Q: What does GGA-PBEsol give for Hf3Si4C7 (R3m, No. 160)?
A: The enthalpy of formation is -0.07 eV per atom.

Q: What does r2SCAN meta-GGA give for K2NaBi (P63/mmc, No. 194)?
A: The enthalpy of formation is -0.53 eV per atom.

Task: estimate the GGA-PBEsol result for MgPb3S4 (P3m1, No. 156).
Answer: enthalpy of formation -0.57 eV per atom

Q: What does r2SCAN+SOC give for Al2NP (R3m, No. 160)?
A: The enthalpy of formation is -0.81 eV per atom.

Task: estimate the r2SCAN meta-GGA result for NaGaSe2 (P-3m1, No. 164).
Answer: enthalpy of formation -0.88 eV per atom

Task: estimate the PET-OMAD-S+D3(BJ) (machine-learned potential) result for Sc2SiGeSe6 (R3, No. 146).
Answer: enthalpy of formation -0.99 eV per atom

Task: estimate the GGA-PBEsol result for Sr2CuO3 (Immm).
Answer: enthalpy of formation -2.16 eV per atom

Q: What does HSE06 hybrid DFT give for Hf2TiRu3Fe3Ge3 (Imm2, No. 44)?
A: The enthalpy of formation is -0.43 eV per atom.

Q: What does r2SCAN meta-GGA give for In6GaSb2As5 (R3m, No. 160)?
A: The enthalpy of formation is -0.34 eV per atom.

Q: What does LAK give for CuNbAl2 (P4/mmm)?
A: The enthalpy of formation is -0.40 eV per atom.

Task: estimate the PET-OMAD-S (machine-learned potential) result for Li5NBr2 (Immm, No. 71).
Answer: enthalpy of formation -1.06 eV per atom

Q: What does DFT-LDA give for PbGeSi4 (P3m1, No. 156) (remark: doubtful: it includes the strain energy of another functional's geometry)?
A: The enthalpy of formation is 0.23 eV per atom.

Task: estimate the r2SCAN+SOC result for HfW2AlN4 (P3m1).
Answer: enthalpy of formation -0.69 eV per atom

Q: What does AM05 give for SrNiSnGe2 (I4mm, No. 107)?
A: The enthalpy of formation is -0.46 eV per atom.

Task: estimate the MS0 result for Ta3Rh (Fm-3m, No. 225).
Answer: enthalpy of formation -0.27 eV per atom

Task: estimate the MS2 result for Co2TaSi2 (I4/mmm) (remark: doubtful: it includes the strain energy of another functional's geometry).
Answer: enthalpy of formation -0.39 eV per atom

Task: estimate the PET-OMat-S (machine-learned potential) result for MgZn2Se3 (I-4m2, No. 119).
Answer: enthalpy of formation -0.88 eV per atom

Q: What does r2SCAN meta-GGA give for SiSe2O6 (P21/c, No. 14)?
A: The enthalpy of formation is -1.46 eV per atom.

Q: What does DFT-LDA give for In2Ga5P3Sb4 (R3m, No. 160) (remark: doubtful: it includes the strain energy of another functional's geometry)?
A: The enthalpy of formation is -0.18 eV per atom.

Task: estimate the r2SCAN meta-GGA result for Hf3ZrS8 (P2/m, No. 10).
Answer: enthalpy of formation -1.72 eV per atom

Task: estimate the r2SCAN meta-GGA result for MgTi2Pt3 (P4/mmm).
Answer: enthalpy of formation -0.96 eV per atom

Q: What does r2SCAN+D3(BJ)-ATM give for HfSnS2Se2 (Cm, No. 8)?
A: The enthalpy of formation is -1.06 eV per atom.

Task: estimate the r2SCAN+rVV10 result for TiMoTe4 (P-6m2).
Answer: enthalpy of formation -0.50 eV per atom

Q: What does SevenNet-l3i5 (machine-learned potential) give for lanthanum orthoantimonate (I41/a, No. 88)?
A: The enthalpy of formation is -2.34 eV per atom.